Fe2 Sc2 Zr3 (C2/m, no. 12)
functional: r2SCAN
average on-site force constant of Sc: 82 N/m
average on-site force constant of Zr: 117 N/m
average on-site force constant of Fe: 95 N/m